| crystal | system | functional | remark | segregation energy from the same sort of site in bulk NiAl (negative if bound) at the most stable site [eV] |
|---|---|---|---|---|
| Co substituting for Al at the Σ3 (111)[11̄0] symmetric tilt grain boundary in CsCl-type NiAl | with 1.76 solute atoms per square nanometre | RPBE | not checked against measurements | -0.04 |